| crystal | space group | case | functional | remark | result | experiment |
|---|---|---|---|---|---|---|
| Sc5MoN6 | C2/m | P substituting for N (site 2 of 2), 1 in 18 | HSEsol | doubtful: the cells may differ in a second way, such as a distortion that only some of them made, so their differences needn't come from the stated change | density of states within about 0.4 eV of the Fermi level 0.233 states/eV per atom | - |
| Cs$_{3}$RbSr$_{4}$Sb$_{4}$ | I4mm | - | HSE | - | formation energy -0.9 eV/atom | - |
| Pb2SeO4F2 | C2/c | P substituting for O (site 1 of 2), 1 in 16 | r²SCAN | - | net spin moment of the cell 1 μB; largest spin moment on one atom 0.446 μB | - |
| TaNbP$_{2}$ | Pc | - | r²SCAN | - | lattice constant a 4.712 Å; lattice constant b 9.424 Å; lattice constant c 6.176 Å | - |
| VFePtPd | I-4m2 | (100) surface, 7.5 Å film | r2SCAN+rVV10 | doubtful | magnetic moment 0.9 μB/atom | - |
| BaSrBiCl | Cm | - | HISS | - | theoretical band gap 1.6 eV | - |
| Mg$_{6}$Ir$_{2}$Ag | P$\bar{3}$m1 | (11$\bar{2}$0) surface plane, 6.8 Å film | r²SCAN | - | surface energy 1.2 J/m2 | - |
| SrAu2AgZn2 | P-3m1 | (10-10) surface, 3.9 Å film | optB88-vdW | - | work function 4.4 eV | - |
| Sn$_{2}$Ge$_{2}$Si$_{3}$ | P1 | Si-site As ($\mathrm{As_{Si}}$) (site 5 of 6), 1 in 12 | PET-OMat-S (machine-learned potential) | - | substitution energy 0.1 eV | - |
| MgSc$_{2}$Al$_{9}$ | P4/mmm | Sc-site W ($\mathrm{W_{Sc}}$), 1 in 8 | r²SCAN | - | substitution energy 2.2 eV | - |
| Y$_{5}$Ir$_{3}$ | Cc | Y-site Ca ($\mathrm{Ca_{Y}}$) (5-fold site), 1 in 20 | SOGGA11 | doubtful: it includes the strain energy of another functional's geometry | substitution energy 0.9 eV | - |
| NbTe4 | C2/c | Cu substituting for Nb, 1 in 6 | GGA-PBEsol | - | substitution energy 2.8 eV | - |
| NbMo$_{3}$S$_{4}$Se$_{4}$ | Pmm2 | Se-site Sb ($\mathrm{Sb_{Se}}$) (next to 3 Mo), 1 in 8 | r2SCAN+D3(BJ) | - | density of states within about 0.4 eV of the Fermi level 0.468 states/eV per atom | - |
| Sr$_{2}$PdGa$_{10}$ | I4/mmm | - | r2SCAN+rVV10 | doubtful: it includes the strain energy of another functional's geometry | formation energy -0.5 eV/atom | - |
| rock-salt PbTe | Fm-3m | Na substituting for Pb, 1 in 16 | GGA-PBEsol | - | theoretical widest gap near the Fermi level 0.594 eV; theoretical gap between filled and empty levels 0.000 eV | undoped PbTe (Fm-3m): band gap = 0.3 eV (298 K) |
| La5Ru2Au | Fmmm | neutral Au vacancy, 32-atom cell, from the pure elements | r²SCAN | - | formation energy 2.4 eV | - |